Computed values

mono-H-terminated Si(100)-(2×1) (one H bonded to each dimer atom), etch step Cl2(g) → Cl (held as an anion, near the surface but with no covalent bond to it) + Cl (on a further Si and a further Si), with the surface's Si-Si parted (the first reaction of Cl2 near the Si-Si back bond of (*Si)2SiCl2; once the site has reacted with 1 HCl), 1.18 nm² cell / transition-state theory on HSE06-D3(BJ)//r²SCAN+rVV10 (remark: r2SCAN+rVV10 missed its lab check on barriers; a lower path may exist; another bond may react more easily) / log10 of the rate of crossing the barrier in s⁻¹ (from the gas at 1 Torr, per free site, 25 °C) -3.3 / log10 of the rate of crossing the barrier in s⁻¹ (from the gas at 1 Torr, per free site, 250 °C) -1.0 / log10 of the rate of crossing the barrier in s⁻¹ (from the gas at 1 Torr, per free site, 600 °C) 0.4 / log10 of the rate constant of crossing the barrier in s⁻¹ (from the adsorbed state, 25 °C) 1.7 / log10 of the rate constant of crossing the barrier in s⁻¹ (from the adsorbed state, 250 °C) 5.9 / log10 of the rate constant of crossing the barrier in s⁻¹ (from the adsorbed state, 600 °C) 8.2
SiO2(101) surface (α-cristobalite) bearing 4.9 OH/nm² as single silanols, reaction O-AlMe2* + H2O → O-AlMe(OH)* + CH4 (co-reactant's ligand exchange; following O-H* + AlMe3 → O-AlMe2* + CH4; the grafted Al is bonded to one O and one OH of the surface), 1.63 nm² cell / transition-state theory on ωB97M-V//r²SCAN+rVV10 with a CCSD(T) cluster correction (remark: r2SCAN+rVV10 missed its lab check on barriers) / log10 of the rate of crossing the barrier in s⁻¹ (from the gas at 1 Torr, per free site, 200 °C) 1.2 / log10 of the rate of crossing the barrier in s⁻¹ (from the gas at 1 Torr, per free site, 300 °C) 1.3 / log10 of the rate of crossing the barrier in s⁻¹ (from the gas at 1 Torr, per free site, 400 °C) 1.4 / log10 of the rate constant of crossing the barrier in s⁻¹ (from the adsorbed state, 100 °C) -0.3 / log10 of the rate constant of crossing the barrier in s⁻¹ (from the adsorbed state, 200 °C) 2.2 / log10 of the rate constant of crossing the barrier in s⁻¹ (from the adsorbed state, 300 °C) 3.8